## cubic Laves phase NbCo2, ε_biax = +3% in the (001) plane, all other strains zero
r²SCAN results
wavenumber of the lowest-lying optical phonon at the Brillouin zone centre (negative if imaginary): -79.67 cm⁻¹